* the gas-phase dissociative ionization e⁻ + BMe2(iPr) → BMe(iPr) + CH3⁺ + 2 e⁻: r2SCAN-D4//ωB97X-D3(BJ) (remark: not checked against measurements) thermochemical threshold energy at 0 K 14.23 eV
* gas-phase dissociative electron attachment e⁻ + AlH2(tBu) → AlH(tBu)⁻ + H: CCSD(T)//ωB97X-D3(BJ) (remark: not checked against measurements) thermochemical threshold energy at 0 K 2.37 eV